Computed values

Rb$_2$KCoH$_6$ (Fm$\bar{3}$m)
functional: BEEF-vdW
electron band mass: 0.81 m₀

KGaSe$_2$ (C2/c)
functional: DFT-r2SCAN
remark: doubtful
electron band mass: 0.97 m₀